DFT results

| Formula | Case | Theory | Net Bader charge on the adsorbate [e] | Work function change on adsorption [eV] | Highest harmonic wavenumber of the adsorbate [cm-1] |
|---|---|---|---|---|---|
| CH3CH2I adsorbate on the Mo(110) slab with a pre-existing adlayer of 2.3 Cp rings/nm² | simulation cell of 1.75 nm² in the surface plane | rev-vdW-DF2 | -0.24 | -0.07 | 3048 |